DFT results

* bare Al(111), ordered monolayer of the carboxylic acid C7H6O2 (R-COOH → RCOO* + ½ H2, R = phenyl), 4.84 molecules per nm², 2 per cell: rev-vdW-DF2 (remark: this kind of calculation missed its lab check; such changes were mostly too negative; a thicker slab binds a little more weakly) work function shift relative to the uncoated surface -1.66 eV
* alpha-quartz SiO₂ [P3₂21, trigonal], Cuᵢ-C_O complex, total spin moment of 1 μB in the 0 charge state and 0 μB in the -1 charge state, with a metastable structure in the 0 charge state: DFT-HSE06 (remark: one vibration describes it poorly; such values missed their lab check) S_HR in charge state 0, from the geometry of charge state -1 40, effective phonon energy ħΩ in charge state 0, along the 0/-1 configuration coordinate 27 meV, S_HR in charge state -1, from the geometry of charge state 0 37, effective phonon energy ħΩ in charge state -1, along the 0/-1 configuration coordinate 26 meV, full width at half maximum of the emission band at 0 K for electron capture at charge 0 0.50 eV, free-to-bound emission linewidth at 0 K (hole capture in charge state -1) 0.49 eV
* the aqueous cleavage of the Zr-O bond of Zr(OH)F2-OZr(OH)3 (a cluster model of ZrO2) by HF2⁻, 3 further explicit waters, etchant at 1 mol/L, an alternative to the lowest path found, a path on which the metal first binds the new group: LC-ωPBE-D3(BJ)/SMD//B3LYP-D4 (remark: this method missed its lab check; the metal has fewer neighbors than in many solids, so may react far more easily than its film; the metal may hold too few waters; ωB97M-V's barriers on metals are below measured ones; forms with a further bridge, which can be much lower, were left out) effective activation Gibbs energy at 25 °C (maximum rise above the lowest preceding minimum, reactants included) 48.2 kJ mol⁻¹
* diamond:Ga (Fd-3m host, 3.12% Ga occupancy of the C sites, 5.5×10²¹ dopants per cm³), periodic charge-neutral doping, pristine r2SCAN lattice constants, SOC not included: LAK on r2SCAN geometries (remark: not checked against measurements; its carriers are neither clearly free nor bound) energy shift of the bottom of the conduction band on doping, with the cores of the host atoms lined up 0.228 eV, remaining spectral weight at the bottom of the conduction band 86 %, gallium character of the conduction band edge 5.5 %